DFT results

r2SCAN+rVV10 gives InZn₂NS₂ (Cmc2₁) a ΔEf of -0.7 eV atom⁻¹. PBEsol gives Pd₄Ta₃Mg₃ (P4/mmm) a ΔEf of -0.5 eV atom⁻¹. r2SCAN gives IrRe₇ (P6₃/mmc) a ΔEf of -0.1 eV atom⁻¹. r2SCAN predicts that SnTiBiTlO₆ (R3m) has a ΔEf of -1.9 eV atom⁻¹. PBE0 predicts that CdLuF₅ (C2/c) has a ΔEf of -3.4 eV atom⁻¹. r2SCAN gives InBeCl₂ (P4̄m2) a ΔEf of -1.1 eV atom⁻¹. r2SCAN+rVV10 predicts that LiPo₄Te₃ (P3₁21) has a ΔEf of -0.2 eV atom⁻¹. r2SCAN gives AlO₂H (R3m) a ΔEf of -2.5 eV atom⁻¹. As measured, AlO2H (boehmite, Cmcm) has a formation enthalpy of -2.5661 eV/atom (298 K). r2SCAN+rVV10 gives LaSr₂O₃ (Immm) a ΔEf of -3.0 eV atom⁻¹. r2SCAN+rVV10 predicts that SrO (P6₃/mmc) has a ΔEf of -3.0 eV atom⁻¹. Experiment gives SrO (NaCl type, Fm-3m) a formation enthalpy of -592 kJ/mol, or -3.068 eV/atom (298 K). r2SCAN gives Ge₂Si (Cmcm) a ΔEf of 0.1 eV atom⁻¹. r2SCAN+rVV10 predicts that YAsO₃ (Pna2₁) has a ΔEf of -2.6 eV atom⁻¹. r2SCAN+rVV10 predicts that CsNaY3(O2)F9 (Amm2) has a ΔEf of -3.8 eV atom⁻¹. r2SCAN predicts that YNiO3 (Pnma) has a ΔEf of -2.5 eV atom⁻¹. r2SCAN gives NiFeB₂ (P2₁/m) a ΔEf of -0.2 eV atom⁻¹. HSE06 predicts that GaAl4As5 (R3m) has a ΔEf of -0.6 eV atom⁻¹. r2SCAN gives Au₂Ag₃Rb (P6/mmm) a ΔEf of -0.1 eV atom⁻¹. r2SCAN gives Nb₂Ti₃Sr₄O₁₅ (R3̄m) a ΔEf of -3.3 eV atom⁻¹. r2SCAN predicts that CaMg3Ti4O12 (R3) has a ΔEf of -3.3 eV atom⁻¹. r2SCAN predicts that ReWV₂ (Fm3̄m) has a ΔEf of -0.3 eV atom⁻¹. r2SCAN predicts that Zr₂HfMg₂ (I4/mmm) has a ΔEf of 0.0 eV atom⁻¹. r2SCAN+rVV10 gives CeBa₂S₄ (Pbam) a ΔEf of -2.3 eV atom⁻¹. r2SCAN gives ZrBiSrCs₃Te₃ (P2₁/c) a ΔEf of -1.2 eV atom⁻¹. r2SCAN+rVV10 predicts that IrGe₂ (Cmce) has a ΔEf of -0.2 eV atom⁻¹. r2SCAN gives Cr₃Mg₁₃S₁₆ (Im3̄) a ΔEf of -1.5 eV atom⁻¹. r2SCAN predicts that La2Ti4O11 (P63) has a ΔEf of -3.4 eV atom⁻¹. r2SCAN+rVV10 gives Hg₂GeS₂ (P4̄m2) a ΔEf of -0.2 eV atom⁻¹. r2SCAN+rVV10 gives InSi2P (Pnnm) a ΔEf of -0.1 eV atom⁻¹. r2SCAN predicts that Nb₄O₃N (Pm3̄m) has a ΔEf of -1.3 eV atom⁻¹. HSE06 gives HfTa7SbTeO25 (Amm2) a ΔEf of -2.6 eV atom⁻¹. r2SCAN gives Li3Cd2SiAs (P-4m2) a ΔEf of -0.4 eV atom⁻¹. r2SCAN+rVV10 predicts that Zn2SnS2Cl4 (P42/nmc) has a ΔEf of -1.1 eV atom⁻¹.